Compound, Space group, Case, Functional, Remark, "Transverse orbital magnetoresistance Δρ/ρ (averaged over three axes, with field times mean free path at 100 T nm) [%]", "Transverse orbital magnetoresistance Δρ/ρ (averaged over three axes, with field times mean free path at 1000 T nm) [%]", "Longitudinal orbital magnetoresistance Δρ/ρ (averaged over three axes, with field times mean free path at 100 T nm) [%]", "Longitudinal orbital magnetoresistance Δρ/ρ (averaged over three axes, with field times mean free path at 1000 T nm) [%]"
Hf₃As₂, Pnma, "structure optimized with r2SCAN, axes chosen so that a > c > b", r2SCAN + Boltzmann transport with a constant mean free path, not checked against measurements, 2.8, 53, 1.3, 19
Zr₉Pt₁₁, I4/m, r2SCAN lattice parameters and atomic positions, PBEsol + Boltzmann transport with a constant mean free path, not checked against measurements, 3.7, 84, 1.8, 30
HfPdSi, Pnma, "r2SCAN structure, axes b < a < c", r2SCAN + SOC + Boltzmann transport with a constant mean free path, "not checked against measurements; its Fermi surface is small, so slight doping could change this greatly", 7.2, 180, 0.90, 8.7
BaPd₂Sb₂, P4/nmm, r2SCAN lattice parameters and atomic positions, HSE06 + Boltzmann transport with a constant mean free path, not checked against measurements, 3.8, 71, 2.0, 21
AuCu3-type YTl₃, -, r2SCAN lattice parameters and atomic positions, r2SCAN + SOC + Boltzmann transport with a constant mean free path, not checked against measurements, 2.3, 45, 1.4, 27
SrPt2As2, P21/c, "r2SCAN structure, axes b < c < a", LAK + Boltzmann transport with a constant mean free path, not checked against measurements, 5.5, 110, 3.0, 38
LuRh₄B₄, P4₂/nmc, r2SCAN lattice parameters and atomic positions, r2SCAN + SOC + Boltzmann transport with a constant mean free path, not checked against measurements, 2.1, 46, 0.77, 15
LaIr₂As₂, P4/nmm, r2SCAN lattice parameters and atomic positions, r2SCAN + SOC + Boltzmann transport with a constant mean free path, not checked against measurements, 1.6, 39, 0.34, 7.6
La₃Ni₄Si₄, Immm, r2SCAN-optimized geometry with lattice parameters a < b < c, LAK + Boltzmann transport with a constant mean free path, not checked against measurements, 2.8, 65, 0.94, 15
L21 Rh₂CuSn, -, r2SCAN lattice parameters and atomic positions, LAK + Boltzmann transport with a constant mean free path, not checked against measurements, 0.40, 15, 0.072, 1.8
B2 YIn, -, r2SCAN lattice parameters and atomic positions, HSE06 + Boltzmann transport with a constant mean free path, not checked against measurements, 0.71, 49, 0.14, 4.8
NiSbS, P2₁3, r2SCAN lattice parameters and atomic positions, PBEsol + Boltzmann transport with a constant mean free path, not checked against measurements, 1.3, 57, 0.73, 21
Ca₄Pd₄Si₃, C2/c, "structure optimized with r2SCAN, axes chosen so that a > c > b", r2SCAN + SOC + Boltzmann transport with a constant mean free path, not checked against measurements, 4.9, 120, 2.7, 48
Zr₂Ni₇, C2/m, "DFT-r2SCAN optimised structure, a0 < c0 < b0", PBEsol + Boltzmann transport with a constant mean free path, not checked against measurements, 2.6, 62, 1.2, 22
YZn₁₂, I4/mmm, r2SCAN lattice parameters and atomic positions, HSE06 + Boltzmann transport with a constant mean free path, not checked against measurements, 3.0, 73, 1.9, 31
Hf₃Cu₄Si₄, Immm, r2SCAN-optimized geometry with lattice parameters a < b < c, HSE06 + Boltzmann transport with a constant mean free path, not checked against measurements, 1.6, 47, 0.92, 19
Ca, Im-3m, r2SCAN structure, LAK + Boltzmann transport with a constant mean free path, not checked against measurements; the lattice has imaginary phonons at 295 K in one or more functionals, 2.8, 49, 2.4, 41
ScRuSi, Pnma, "crystal structure from r2SCAN, cell edges b, a, c in order of increasing length", HSE06 + Boltzmann transport with a constant mean free path, not checked against measurements, 1.4, 40, 0.75, 16
rock-salt YS, Fm-3m, r2SCAN structure, LAK + Boltzmann transport with a constant mean free path, not checked against measurements, 0.54, 10, 0.32, 2.8
1T-Nb2CS2, P-3m1, r2SCAN structure, LAK + Boltzmann transport with a constant mean free path, "not checked against measurements; without dispersion, so weakly bound layers or chains may lie too far apart", 1.6, 56, 1.2, 18
La2NiGa10, I4/mmm, r2SCAN structure, r2SCAN + Boltzmann transport with a constant mean free path, not checked against measurements, 9.1, 200, 4.5, 38
CsCl-type PdIn, -, r2SCAN lattice parameters and atomic positions, r2SCAN + SOC + Boltzmann transport with a constant mean free path, not checked against measurements, 0.51, 15, 0.14, 6.1
orthorhombic NiSi, Pnma, "crystal structure from r2SCAN, cell edges b, a, c in order of increasing length", LAK + Boltzmann transport with a constant mean free path, not checked against measurements, 1.1, 26, 0.34, 8.2
Pd₅InP, P4/mmm, r2SCAN lattice parameters and atomic positions, PBEsol + Boltzmann transport with a constant mean free path, not checked against measurements, 1.0, 41, 0.22, 9.4
BaAu, Pnma, "r2SCAN structure, axes b < c < a", r2SCAN + SOC + Boltzmann transport with a constant mean free path, not checked against measurements, 2.6, 87, 1.0, 20
LuCuSi, P6₃/mmc, r2SCAN lattice parameters and atomic positions, HSE06 + Boltzmann transport with a constant mean free path, not checked against measurements, 1.8, 64, 0.39, 7.8
YPdTl, P6̄2m, r2SCAN lattice parameters and atomic positions, r2SCAN + Boltzmann transport with a constant mean free path, not checked against measurements, 3.2, 66, 1.2, 19
LaRu2Si2, I4/mmm, r2SCAN structure, r2SCAN + Boltzmann transport with a constant mean free path, not checked against measurements, 0.55, 19, 0.19, 3.7
Pt3Bi2Se2, I213, r2SCAN structure, r2SCAN + SOC + Boltzmann transport with a constant mean free path, not checked against measurements, 1.4, 54, 0.87, 18
TaSn₂, Fddd, r2SCAN-optimized geometry with lattice parameters a < b < c, HSE06 + Boltzmann transport with a constant mean free path, not checked against measurements, 4.6, 92, 2.1, 28
CaZnPb, P6₃/mmc, r2SCAN lattice parameters and atomic positions, r2SCAN + SOC + Boltzmann transport with a constant mean free path, not checked against measurements, 3.1, 110, 0.64, 10
Lu5NiPb3, P63/mcm, r2SCAN structure, LAK + Boltzmann transport with a constant mean free path, not checked against measurements, 6.6, 140, 3.7, 48